compound & system & method & result \\
\hline
the gas-phase reaction Hf(CH3CH(CH3)O)4 + SiH3NHSiH3 → Hf(CH3CH(CH3)O)3(N(SiH3)2) + CH3CH(CH3)OH & second reactant: a molecular model of an imide bridge; surface modeled: silicon nitride & ωB97X-D3(BJ) & distance between the newly bonded Hf and N atoms in the first product 2.08 Å; Mayer bond order (MBO) of the newly formed Hf–N bond in the first product 0.85; Hirshfeld partial charge on the Hf atom of the first product 0.82 e; distance between the newly bonded H and O atoms in the second product 0.96 Å; H–O Mayer bond order in the second product (new bond) 0.98 \\
fourth transition state in the aqueous cleavage of the Hf-N bond of Hf(OH)3-NHHf(OH)3 (a cluster model of the oxidised surface of a nitride of Hf) by H2O2 (keeping its O-O bond) & 3 further explicit waters, etchant at 1 mol/L, a path on which the metal first binds the new group; at this point: Hf-N breaks & B3LYP-D4/C-PCM & Hf–N(leaving group) distance 3.450 Å; absolute value of the imaginary frequency 62 1/cm \\